First-principles data

Calculations on Fe3Pt2Pd3Mn4 (P2/m) with PET-OMat-S (machine-learned potential) (remark: not the ground state; without LO-TO splitting) yield a highest Γ-point phonon frequency of 241 cm-1. With SevenNet-l3i5 (machine-learned potential), we obtain for tetragonal ZnLaSbSe (No. 129) (remark: doubtful: it relaxed to a cell whose proportions differ from the given one's by over 8%) a bulk modulus B_0 of 53 GPa.